DFT results

amorphous Al2O3 with 7.2 OH per nm², bis(acetylacetonato)dicarbonylruthenium adsorbed, 2.22 nm² cell | HSE06-D3(BJ)//r2SCAN+rVV10 (remark: not checked against measurements; one patch of a glass that a learned potential made; the slab has a lower form) | molecular ΔE$_{ads}$ (negative for binding) -1.58 eV
amorphous HfO$_2$ film surface with an areal OH density of 6.7/nm², (dimethylamino)dimethyl(octyl)silane adsorbed, in-plane cell area 2.39 nm² | r2SCAN+rVV10 (remark: not checked against measurements; includes a rearrangement of the surface; one patch of a glass that a learned potential made) | molecular ΔE$_{ads}$ (negative for binding) -1.77 eV